DFT results

Crystal	Space group	Functional	Formation energy referenced to the Pna21 phases of CdP2 and CdAs2 [meV/atom]
triclinic ordered CdAs1.25P0.75	P1	hybrid DFT (HSE06)	21.09